{"compound": "alpha-lithium nitride", "system": "-1% biaxial strain in the (0001) plane", "method": "AM05", "remark": "doubtful", "average electronic part of the relative permittivity": 5.939, "long-wavelength refractive index n∞ averaged over polarisation directions": 2.437, "lab value": "unstrained Li3N (P6/mmm): refractive index = 2.12 (at 589 nm)"}
{"compound": "Ag2AlBO4", "space_group": "I-4, no. 82", "method": "AK13", "average electronic part of the relative permittivity": 3.771, "long-wavelength refractive index n∞ averaged over polarisation directions": 1.942, "ne − no": -0.017}
{"compound": "Cd5SeTe4", "space_group": "I-4, no. 82", "method": "PBEsol", "remark": "doubtful", "average electronic part of the relative permittivity": 9.479, "long-wavelength refractive index n∞ averaged over polarisation directions": 3.079}
{"compound": "RbUO3Cl", "space_group": "P21/m", "system": "+3% uniaxial strain along [100], other dimensions held", "method": "SG4", "average electronic part of the relative permittivity": 3.453, "long-wavelength refractive index n∞ averaged over polarisation directions": 1.858}
{"compound": "NaCaIrH6", "space_group": "P42/mmc, no. 131", "method": "PBEsol", "average electronic part of the relative permittivity": 4.072, "long-wavelength refractive index n∞ averaged over polarisation directions": 2.018, "ne − no": 0.001}
{"compound": "Cs2US4", "space_group": "I4/mmm, no. 139", "method": "r2SCAN", "remark": "doubtful", "average electronic part of the relative permittivity": 6.952, "long-wavelength refractive index n∞ averaged over polarisation directions": 2.637}
{"compound": "BaAg2SiS3Se", "space_group": "Cmc21, no. 36", "method": "PBEsol", "remark": "doubtful", "average electronic part of the relative permittivity": 7.054, "long-wavelength refractive index n∞ averaged over polarisation directions": 2.656}
{"compound": "CaMg2S3", "space_group": "C2/c, no. 15", "method": "PBEsol", "average electronic part of the relative permittivity": 5.492, "long-wavelength refractive index n∞ averaged over polarisation directions": 2.344}
{"compound": "CsIF2", "space_group": "P63/mmc", "method": "PBEsol", "average electronic part of the relative permittivity": 2.418, "long-wavelength refractive index n∞ averaged over polarisation directions": 1.555, "ne − no": 0.121}
{"compound": "SnCdZnSe3", "space_group": "Imm2, no. 44", "method": "PBEsol", "remark": "doubtful", "average electronic part of the relative permittivity": 9.436, "long-wavelength refractive index n∞ averaged over polarisation directions": 3.072}
{"compound": "Li6UO6 (hexalithium uranate)", "space_group": "R-3m, no. 166", "method": "PBEsol", "average electronic part of the relative permittivity": 3.211, "long-wavelength refractive index n∞ averaged over polarisation directions": 1.792, "ne − no": -0.067, "frequency of the lowest Γ-point optical mode (negative values denote imaginary frequencies) [cm^-1]": 37.78}
{"compound": "Mg4S2SeTe", "space_group": "P3m1, no. 156", "system": "-1% biaxial strain in the (0001) plane", "method": "PBEsol", "remark": "doubtful", "average electronic part of the relative permittivity": 4.781, "long-wavelength refractive index n∞ averaged over polarisation directions": 2.187}